Computed values

α-cristobalite SiO2(101) with 4.9 single silanols per nm², reaction O-AlMe(OiPr)* + H → O-Al(OiPr)(CH2)* + H2 (hydrogen abstraction by a radical; following O-H* + AlMe2(OiPr) → O-AlMe(OiPr)* + CH4; the grafted Al is bonded to one O and one OH of the surface), 1.63 nm² cell / ωB97M-V//r2SCAN+rVV10 (remark: not checked against measurements) / activation barrier from the adsorbed state 0.33 eV / transition state energy with respect to the isolated reactants 0.39 eV / reverse reaction barrier relative to the adsorbed product state 0.54 eV / overall barrier height, largest energy difference between any state and a later, higher one, counting desorption 0.39 eV
Si(100)-2×1 saturated with coadsorbed NH2 and H (one pair per dimer, all NH2 on one side of the row), reaction N-H* + AlMe2(OiPr) → N-AlMe(OiPr)* + CH4 (first ligand exchange), 1.18 nm² cell / rev-vdW-DF2//r2SCAN+rVV10 (remark: r2SCAN+rVV10 missed its lab check on barriers) / Ea (from the adsorbed state) 1.09 eV / ETS relative to the separated reactants -0.40 eV / reverse barrier height measured from the adsorbed product state 1.14 eV